DFT results

Task: estimate the DD-PBE0 on HSE06 geometries result for Ag on Zn's site next to a vacancy of Zn in wurtzite ZnO (P63mc) (charge 0, spin 1/2, about Cs symmetry, nucleus: Zn with 4 O at 1.94 to 2.01 Å, 2.01 Å from the atom with the most spin, mean of 2 alike) (remark: the isotropic part lacks core polarization).
Answer: a_iso(⁶⁷Zn) -16.6 MHz and ⁶⁷Zn dipolar hyperfine coupling T (A∥ = a_iso + 2T) -1.51 MHz